compound; space group; observed; theory; result
B8 MgTe; -; MgTe (wurtzite, P63mc): density 3.85 g/cm³; DFT-PBEsol; "density 4.894 g/cm³; mean distance to the nearest neighbour 2.954 Å; lattice constant a 4.180 Å; lattice constant c 6.812 Å; shortest distance from Mg to another atom 2.954 Å"
ordered In0.5Sc0.5N; #115; -; DFT-PBEsol; "density 5.283 g/cm³; mean distance to the nearest neighbour 2.107 Å; lattice constant a 3.493 Å; lattice constant c 4.837 Å; mean distance from the In site to its 4 nearest neighbours 2.162 Å"
ZrAl5C6; #12; -; DFT-r2SCAN; "density 4.008 g/cm³; mean distance to the nearest neighbour 2.122 Å; lattice constant a 9.613 Å; lattice constant b 4.410 Å; lattice constant c 6.142 Å; β of the conventional cell 108.4 °"
In3AlN4; C2/m; -; DFT-PBE; "density 7.437 g/cm³; mean distance to the nearest neighbour 2.204 Å; lattice constant a 10.72 Å; lattice constant b 3.220 Å; lattice constant c 5.615 Å; β of the conventional cell 100.1 °"
CsHgSb; #194; -; DFT-PBE; "density 5.942 g/cm³; mean distance to the nearest neighbour 3.287 Å; lattice constant a 4.956 Å; lattice constant c 11.96 Å; mean distance from the Cs site to its 12 nearest neighbours 4.139 Å"
Si4Sb3Br3; #11; -; rev-vdW-DF2; "density 4.031 g/cm³; mean distance to the nearest neighbour 2.504 Å; lattice constant a 10.38 Å; lattice constant b 4.012 Å; lattice constant c 14.57 Å; β of the conventional cell 103.1 °"
GeNbCSn; P3m1; -; DFT-r2SCAN; "density 6.621 g/cm³; mean distance to the nearest neighbour 2.223 Å; lattice constant a 3.384 Å; lattice constant c 7.494 Å; mean distance from the Nb site to its first shell of neighbours 2.036 Å"
NiFe2Co; #187; -; DFT-PBE; "density 8.405 g/cm³; mean distance to the nearest neighbour 2.507 Å; lattice constant a 2.507 Å; lattice constant c 8.322 Å; mean distance from the Ni site to its 12 nearest neighbours 2.516 Å"